orthorhombic Mg1 O4 Ti2 (space group Cmcm), +1.5% biaxial strain in the (001) plane / GGA-PBEsol / density of states within about 0.4 eV of the Fermi energy: 0.437 states/eV per atom / energy difference ΔE with respect to the unstrained lattice: 5.227 meV atom⁻¹ / avg. in-plane stress (+ = tension): 5.931 GPa
tetragonal As2 Bi1 K4 Mg4 Sb1 (space group I4mm) / DFT-LDA / calculated E_gap: 0.71 eV